Calculated properties

When the (1 1 1̄) surface of B₁₄As₃P₁₁ (space group No. 5) is calculated with r²SCAN+rVV10 (remark: may be polar), the specific surface energy is 2.24 J/m^2.

We ran r2SCAN on the (1 1 1) surface of ThAl₂SrO₆ (space group No. 123) and found that its specific surface energy is 1.63 J/m^2.

We ran r2SCAN on the (0 0 1) surface of Pd₃Rb₂S₄ (space group No. 69) and found that its specific surface energy is 0.09 J/m^2.

We ran r2SCAN on the (1 0 0) surface of PtGeSe (space group No. 198) and found that its specific surface energy is 1.05 J/m^2.

We ran r2SCAN on the (0 2 1) surface of Zn₂Be₄Na₃K₃P₆ (space group No. 12) and found that its specific surface energy is 0.69 J/m^2.

When the (11-1) surface of Ti2NbC2 (space group C2/c) is calculated with r2SCAN, the specific surface energy is 2.48 J/m^2.

We ran r2SCAN on the (1 0 5) surface of Al₆Zn₃SiP₄Se₈ (space group No. 82) (remark: may be polar) and found that its specific surface energy is 0.72 J/m^2.

We ran r2SCAN on the (2 1 1) surface of WBeO₄ (space group No. 223) and found that its specific surface energy is 0.31 J/m^2.